Simulation summary

TaSiGe2 (P-4m2) | PET-OMAD-S (machine-learned potential) | lowest optical phonon at the zone centre (negative if imaginary) 42.89 cm⁻¹
MgIr2Al (Fm-3m), with the lattice vectors of MgIr2Si | PET-OMat-S (machine-learned potential) | lowest optical phonon at the zone centre (negative if imaginary) 153.5 cm⁻¹
Sc2GeTiO7 (Cm) | PBE | lowest optical phonon at the zone centre (negative if imaginary) 121.2 cm⁻¹
TiRu3O8 (P2/m) | PBEsol | lowest optical phonon at the zone centre (negative if imaginary) -110.5 cm⁻¹
Al3SbAs2 (P3m1), +4.5% shear strain between [11-20] and [1-100] | PET-OMat-S (machine-learned potential) | lowest optical phonon at the zone centre (negative if imaginary) 50.70 cm⁻¹
wurtzite gallium(III) nitride (P6_3mc), uniaxially strained by -2% along [1-100] | PET-OMat-S (machine-learned potential) | lowest optical phonon at the zone centre (negative if imaginary) 139.9 cm⁻¹
wurtzite cadmium(II) telluride, -1% biaxial strain parallel to (0001) | SevenNet-0 (machine-learned potential) | lowest optical phonon at the zone centre (negative if imaginary) 29.78 cm⁻¹
stannous oxide, two-dimensional structure | RPBE | lowest optical phonon at the zone centre (negative if imaginary) 98.72 cm⁻¹
ordered Zr0.5Ti0.5Si (Pmmm) | PET-OMat-S (machine-learned potential) | lowest optical phonon at the zone centre (negative if imaginary) -79.14 cm⁻¹
Sc2RuAlO6 (P4/mmm) | SevenNet-l3i5 (machine-learned potential) | lowest optical phonon at the zone centre (negative if imaginary) -307.7 cm⁻¹
ZrWSi4 (F222) | MACE-MPA-0 (machine-learned potential) | lowest optical phonon at the zone centre (negative if imaginary) 117.2 cm⁻¹
Ce2AuO4 (I4/mmm) | SevenNet-l3i5 (machine-learned potential) | lowest optical phonon at the zone centre (negative if imaginary) -149.9 cm⁻¹
cubic TiS2 (Fd-3m), at 4 GPa | PET-OMAD-S (machine-learned potential) | lowest optical phonon at the zone centre (negative if imaginary) 130.9 cm⁻¹
Cu2Co3 (P-3m1) | EAM (force field) | lowest optical phonon at the zone centre (negative if imaginary) 85.28 cm⁻¹
wurtzite gallium(III) phosphide, uniaxially strained by -1% along [11-20] | GFN1-xTB (tight binding) | lowest optical phonon at the zone centre (negative if imaginary) 71.42 cm⁻¹
Ca2Hg3Sn (R-3m) | SevenNet-0 (machine-learned potential) | lowest optical phonon at the zone centre (negative if imaginary) -27.77 cm⁻¹
SrHF (F-43m) | PET-OMat-S (machine-learned potential) | lowest optical phonon at the zone centre (negative if imaginary) 205.8 cm⁻¹
CaMgZn4As4 (P2/m), -3.6% biaxial strain in the (001) plane | PBEsol | lowest optical phonon at the zone centre (negative if imaginary) 69.10 cm⁻¹
PbAl2TiO6 (I-42m) | SevenNet-l3i5 (machine-learned potential) | lowest optical phonon at the zone centre (negative if imaginary) -269.2 cm⁻¹
ordered Si0.5Ge0.5 (P-3m1) | PET-OMAD-S (machine-learned potential) | lowest optical phonon at the zone centre (negative if imaginary) 45.64 cm⁻¹
ordered AlAs0.5Sb0.5 (P3m1) | LDA | lowest optical phonon at the zone centre (negative if imaginary) 57.09 cm⁻¹
1T-niobium(IV) selenide (P-3m1) | PBE+D3(BJ) | lowest optical phonon at the zone centre (negative if imaginary) 150.2 cm⁻¹
YNbN2S (P-6m2) | PBE | lowest optical phonon at the zone centre (negative if imaginary) 69.25 cm⁻¹
AgAlSeS (I2_12_12_1), -2% biaxial strain parallel to (001) | PBEsol | lowest optical phonon at the zone centre (negative if imaginary) 10.62 cm⁻¹